Within r2SCAN, hexagonal B6 Cr1 Hf2 [#191] is found to have a rigidity modulus of 227 GPa, a modulus of elasticity in tension of 518 GPa, a ν of 0.14, a density of 9.37 g/cm3, a bulk modulus of 238 GPa and a Ranganathan–Ostoja-Starzewski anisotropy index of 0.13.
Within r2SCAN, rhombohedral Cr1 Mn3 W2 [#166] is found to have an electric field gradient V_zz at W of -11.8 ×10²¹ V/m², a (V_xx − V_yy)/V_zz at the W site of 0.00, an electric field gradient V_zz at Cr of -1.71 ×10²¹ V/m², a (V_xx − V_yy)/V_zz at the Cr site of 0.00, a magnitude of e²qQ/h at the Cr site of 6.21 MHz and a max. NQR freq. (Cr) of 3.11 MHz.
Within r2SCAN, orthorhombic Pd2 Rh1 Zr3 [#65] is found to have a stiffness matrix element C44 of 17.0 GPa, a stiffness matrix element C55 of 43.7 GPa and a stiffness matrix element C66 of 13.1 GPa.
cubic Al1 Cr1 Rh1 Ti1 [#216] was studied in r2SCAN, where its average volume of titanium atoms by Bader partitioning equals 9.7 Å³, its average volume of chromium atoms by Bader partitioning equals 14.2 Å³, its average volume of rhodium atoms by Bader partitioning equals 24.0 Å³ and its average volume of aluminum atoms by Bader partitioning equals 8.2 Å³.
Within r2SCAN+U, monoclinic Ni1 O6 Pt1 Y2 [#14] is found to have a stiffness matrix element C11 of 258 GPa, a stiffness matrix element C12 of 166 GPa, a stiffness matrix element C13 of 122 GPa, a stiffness matrix element C22 of 321 GPa, a stiffness matrix element C23 of 155 GPa and a stiffness matrix element C33 of 270 GPa.
Within r2SCAN, rhombohedral O6 Rh1 Sr3 [#148] is found to have a V/N of 15.8 A^3/atom.
monoclinic Ag3 As7 Sn1 [#11] was studied in r2SCAN, where its As 4s orbital occupancy per atom equals 1.7, its VBM-referenced center of mass of the occupied As 4s partial DOS equals -11.15 eV, its As 4p orbital occupancy per atom equals 3.4 and its VBM-referenced center of mass of the occupied As 4p partial DOS equals -3.62 eV.
Within r2SCAN, monoclinic Ca2 In7 Sn2 [#12] is found to have an unscreened Drude ħω_p of 4.91 eV, a smallest eigenvalue of the unscreened plasma frequency tensor of 4.61 eV, a first (lowest) plasmon energy of 11.52 eV, a plasmonic figure of merit −ε′/ε″ at 633 nm of 1.1, an absorptance averaged over the solar spectrum in the opaque limit of 21 % and a daylight transmittance of a 10 nm film of 18 %.